| Formula | Space group | Case | Theory | Remark | Result |
|---|---|---|---|---|---|
| Ti8C5 | No. 166 | - | r2SCAN | - | F_vib(50 K) 74 meV per atom; F_vib(100 K) 73 meV per atom; F_vib(200 K) 68 meV per atom; F_vib(298 K) 55 meV per atom; F_vib(600 K) -18 meV per atom; F_vib(1000 K) -169 meV per atom |
| Sn4RuMg | No. 140 | hole carriers | r²SCAN + SOC | The undoped crystal's own electrons and holes change the coefficient by 10 μV/K or more up to 10²¹ per cm³ at 300 K, up to 10²¹ at 600 K and up to 10²¹ at 900 K, and the second set's often at heavier doping and lower temperature too. Those values, of which some even have their sign reversed, hang on the overlap, and on giving electrons and holes the same relaxation time. HSE06 gives these bands no gap | maximum PF/τ at 300 K 2.6 ×10¹⁰ W/(m K² s); maximum PF/τ at 600 K 3.5 ×10¹⁰ W/(m K² s); maximum PF/τ at 900 K 3.9 ×10¹⁰ W/(m K² s) |
| Bi2CaSr2 | No. 164 | free carriers (electrons) | HSE06 + SOC | - | highest power factor normalised by the relaxation time at 300 K with a Seebeck coefficient of magnitude no less than 100 microvolts per K 1.1 ×10¹⁰ W/(m K² s); highest power factor normalised by the relaxation time at 600 K with a Seebeck coefficient of magnitude no less than 100 microvolts per K 4.2 ×10¹⁰ W/(m K² s) |
| B11 AuTi | No. 129 | - | r2SCAN | - | electron–phonon coupling constant λ 0.24; percentage of the electron-phonon coupling constant λ from the three lowest branches 36 %; superconducting transition temperature 0.00 K; superconducting critical temperature Tc (anisotropic calculation) 0.00 K; electronic specific heat coefficient γ including electron-phonon enhancement 2.9 mJ/(K² mol of formula units); density of states at the Fermi level for both spins 0.50 per eV per atom |
| BiAgBa | No. 194 | hole carriers | r²SCAN + SOC | The undoped crystal's own electrons and holes change the coefficient by 10 μV/K or more up to 10¹⁹ per cm³ at 300 K, up to 10¹⁹ at 600 K and up to 10²⁰ at 900 K, and the second set's often at heavier doping and lower temperature too. Those values, of which some even have their sign reversed, hang on the overlap, and on giving electrons and holes the same relaxation time. r2SCAN can close a real gap | thermopower at 900 K for a doping level of 1e+18 cm⁻³ -52 uV/K; thermopower at 900 K for a doping level of 1e+19 cm⁻³ -36 uV/K; thermopower at 900 K for a doping level of 1e+20 cm⁻³ 66 uV/K |
| ytterbium hexaboride | No. 221 | - | r²SCAN + SOC | The undoped crystal's own electrons and holes change the coefficient by 10 μV/K or more up to 10²¹ per cm³ at 300 K, up to 10²¹ at 600 K and up to 10²¹ at 900 K, and the second set's often at heavier doping and lower temperature too. Those values, of which some even have their sign reversed, hang on the gap, and on giving electrons and holes the same relaxation time. r2SCAN usually makes a gap too narrow; The holes are so heavy that they may hop rather than move in bands, which the calculation assumes | 300 K conductivity-to-relaxation-time ratio (undoped) 28 ×10¹⁸ per Ω m s; 600 K conductivity-to-relaxation-time ratio (undoped) 73 ×10¹⁸ per Ω m s; 900 K conductivity-to-relaxation-time ratio (undoped) 120 ×10¹⁸ per Ω m s |
| CeSrK2Se4 | No. 10 | at 600 K | r²SCAN+rVV10 | - | median heat-carrier MFP 9.6 nm; median vg (heat carriers) 1.8 km/s; median relaxation time of heat-carrying phonons 5.2 ps |
| Pd4TiZr2Sb4 | No. 121 | at 600 K | r2SCAN | - | a-axis lattice thermal conductivity of a single 100 nm grain 2.7 W m-1 K-1; b-axis lattice thermal conductivity of a single 100 nm grain 2.7 W m-1 K-1; lattice thermal conductivity κL of an individual 100 nm crystallite along the c axis 2.2 W m-1 K-1 |
| ZrHf2C3 | No. 164 | - | r2SCAN | - | mean vibrational wavenumber of the Hf sublattice 158 1/cm; mean vibrational wavenumber of the Zr sublattice 223 1/cm; mean vibrational wavenumber of the C sublattice 552 1/cm |
| cation-ordered orthorhombic zinc titanium nitride | - | - | HSE06 | - | ε_inf 6.60; n 2.57; birefringence Δn 0.080; electronic zero-frequency reflectivity R(0) 0.193; electronic part of the polarisability (αel) 7.44 Å³ per formula unit |
| beta-tricalcium dinitride | - | at 300 K | r2SCAN | - | κL along a 7.0 W m-1 K-1; phonon thermal conductivity along b 7.0 W m-1 K-1; LTC along the c-axis 8.2 W m-1 K-1 |
| BaSb2 | No. 11 | free carriers (electrons) | r²SCAN + SOC | The undoped crystal's own electrons and holes change the coefficient by 10 μV/K or more up to 10²⁰ per cm³ at 300 K, up to 10²⁰ at 600 K and up to 10²¹ at 900 K, and the second set's often at heavier doping and lower temperature too. Those values hang on the overlap, and on giving electrons and holes the same relaxation time. r2SCAN can close a real gap. HSE06 gives these bands no gap | thermopower at 600 K for a doping level of 1e+18 cm⁻³ -27 uV/K; thermopower at 600 K for a doping level of 1e+19 cm⁻³ -31 uV/K; thermopower at 600 K for a doping level of 1e+20 cm⁻³ -65 uV/K; thermopower at 600 K for a doping level of 1e+21 cm⁻³ -80 uV/K |
| Pd2CaAs2 | No. 139 | - | r2SCAN | - | one-dimensional r.m.s. amplitude of vibration of calcium atoms at 0 K 0.056 Å; one-dimensional r.m.s. amplitude of vibration of palladium atoms at 0 K 0.047 Å; one-dimensional r.m.s. amplitude of vibration of arsenic atoms at 0 K 0.043 Å |
| rock-salt barium monotelluride | - | free carriers (electrons) | r²SCAN + SOC | - | thermopower at 300 K for a doping level of 1e+18 cm⁻³ -488 uV/K; thermopower at 300 K for a doping level of 1e+19 cm⁻³ -293 uV/K; thermopower at 300 K for a doping level of 1e+20 cm⁻³ -120 uV/K; thermopower at 300 K for a doping level of 1e+21 cm⁻³ -30 uV/K |
| wurtzite magnesium selenide | No. 186 | hole carriers | HSE06 + SOC | - | thermopower at 900 K for a doping level of 1e+18 cm⁻³ 735 uV/K; thermopower at 900 K for a doping level of 1e+19 cm⁻³ 537 uV/K; thermopower at 900 K for a doping level of 1e+20 cm⁻³ 342 uV/K; thermopower at 900 K for a doping level of 1e+21 cm⁻³ 169 uV/K |
| Pd3Cs2Se4 | No. 69 | hole carriers | HSE06 + SOC | - | thermopower at 300 K for a doping level of 1e+18 cm⁻³ 620 uV/K; thermopower at 300 K for a doping level of 1e+19 cm⁻³ 422 uV/K; thermopower at 300 K for a doping level of 1e+20 cm⁻³ 231 uV/K; thermopower at 300 K for a doping level of 1e+21 cm⁻³ 69 uV/K |
| GaMnCaSrO5 | No. 5 | at 300 K | r²SCAN+U | - | third- to second-order force ratio F3/F2 in percent at classical thermal displacements 17; percentage contribution of four-phonon processes to the scattering of heat-carrying phonons 6; percentage of lattice thermal conductivity from wave-like tunnelling 16 |
| CdMgTe2 | No. 156 | - | r2SCAN | signs depend on the cell's orientation | d33 (SHG) -27.0 pm/V; d22 (SHG) -14.8 pm/V; d31 (SHG) 12.2 pm/V |
| InSrAsO | No. 186 | - | r2SCAN | - | highest phonon frequency ω_max 559 1/cm; average phonon frequency 189 1/cm; Debye temperature from the first moment of the phonon density of states 362 K; width of the widest forbidden frequency range between phonon bands 136 1/cm; ZPVE 35.1 meV per atom; cv at 298 K 0.311 J g⁻¹ K⁻¹ |
| hexagonal titanium diboride | - | free carriers (electrons) | r²SCAN + SOC | The undoped crystal's own electrons and holes change the coefficient by 10 μV/K or more up to 10²¹ per cm³ at 300 K, up to 10²¹ at 600 K and up to 10²¹ at 900 K, and the second set's often at heavier doping and lower temperature too. Those values hang on the overlap, and on giving electrons and holes the same relaxation time. r2SCAN can close a real gap | maximum PF/τ at 300 K 9.0 ×10¹⁰ W/(m K² s); maximum PF/τ at 600 K 35 ×10¹⁰ W/(m K² s); maximum PF/τ at 900 K 68 ×10¹⁰ W/(m K² s) |
| TiMn2Ba3O9 | No. 194 | - | HSE06 | - | ε_inf 5.52; n 2.35; birefringence Δn 0.170; electronic zero-frequency reflectivity R(0) 0.162; electronic part of the polarisability (αel) 27.3 Å³ per formula unit |
| PtTe | No. 166 | - | r2SCAN | - | resistivity at 300 K with current parallel to a 11 uOhm cm; electrical resistivity along the c axis at 300 K 24 uOhm cm |
| NiAs-type TiAs | P63/mmc | - | r2SCAN | - | heat of formation -1.05 eV/atom |
| AgGaSiO4 | I-4 | holes | HSE06 + SOC | - | thermopower at 900 K for a doping level of 1e+18 cm⁻³ 848 uV/K; thermopower at 900 K for a doping level of 1e+19 cm⁻³ 649 uV/K; thermopower at 900 K for a doping level of 1e+20 cm⁻³ 451 uV/K; thermopower at 900 K for a doping level of 1e+21 cm⁻³ 250 uV/K |